{"formula": "pre-reaction complex of the gas-phase ligand exchange WBr5 + SiH2I2 → WBr4I + SiH2BrI", "case": "doublet", "xc": "ωB97X-D3(BJ)", "distance between the Si and Br atoms that become bonded in the reaction [Å]": 3.32, "MBO of the Si–Br bond that forms in the reaction": 0.07}